compound & symmetry & case & theory & remark & result \\
\hline
Sr3Nb2O8 & R-3m & - & DFT (PBE) & doubtful: it includes the strain energy of another functional's geometry & formation energy -2.9 eV per atom \\
In2GeSiO7 & Cm & - & mBJ & doubtful & hole mass (harmonic mean over directions) 2.563 m_e \\
cubic Ti4CN3 & #221 & under an applied pressure of 10 GPa & DFT (PBEsol) & - & lowest optical phonon at the zone centre (negative if imaginary) 289.2 cm⁻¹ \\
orthorhombic PdHg2Zn & #25 & ε_biax = -3% in the (001) plane & PET-OMat-S (machine-learned potential) & - & energy relative to the unstrained cell 6.572 meV/atom; mean in-plane stress, positive in tension -1.912 GPa \\
tetragonal Hg2STe & #129 & under an applied pressure of 3 GPa & DFT (PBEsol) & - & density of states within about 0.2 eV of the Fermi level 0.463 states/eV per atom \\
monoclinic Ga2O3 & - & ε_biax = +1.2% in the (001) plane & DFT (PBEsol) & - & energy relative to the unstrained cell 2.463 meV/atom; mean in-plane stress, positive in tension 3.921 GPa \\
orthorhombic LiAsCr4O8 & #44 & - & HSE06 hybrid DFT & - & computed smallest direct gap 3.026 eV; largest spin moment on one atom 2.859 μB \\
hexagonal CuCoNi2 & #187 & - & DFT (PBE) & - & computed band gap 0.0 eV \\
W2MoReS8 & P-6m2 & +4.5% shear strain between [1-100] and [0001] & PBE+D3(BJ) & - & magnetic moment 0.0 μB per atom \\
hexagonal NbMoNi6 & #187 & under an applied pressure of 2.5 GPa & PET-OMat-S (machine-learned potential) & - & volume 12 Å³ per atom \\
hexagonal WN & #194 & under an applied pressure of 8 GPa & DFT (PBE) & - & density of states within about 0.2 eV of the Fermi level 0.394 states/eV per atom; mean Fermi velocity 8.168 10⁵ m/s; enthalpy relative to the WC type structure -110.1 meV/atom \\
SnSiO3 & R-3 & - & MACE-MPA-0 (machine-learned potential) & - & lowest optical phonon at the zone centre (negative if imaginary) 100.9 cm⁻¹ \\